Calculations on a molybdenum substitutional in C (Fd-3m, no. 227) (charge 0, spin 1, about Td symmetry, nucleus: C with 4 C at 1.52 to 1.54 Å, 5.07 Å from the atom with the most spin, mean of 12 alike) with PBEsol on HSE06 geometries yield an isotropic ¹³C hyperfine coupling constant of 1.09 MHz, a dipolar part of the ¹³C hyperfine interaction, (A∥ − A<sub>iso</sub>)/2 of 0.14 MHz and an integrated spin magnetization in the atom's Voronoi volume of 0.001 electrons.